DFT results

A bismuth substitutional on tellurium in ordered In0.5Ga0.5Se0.75Te0.25 (space group P3m1, trigonal) (sublattice concentration 1/4) was studied in HSE03 (remark: doubtful), where its cell spin magnetic moment equals 0.000 Bohr magnetons and its maximum site-projected spin moment equals 0.000 Bohr magnetons.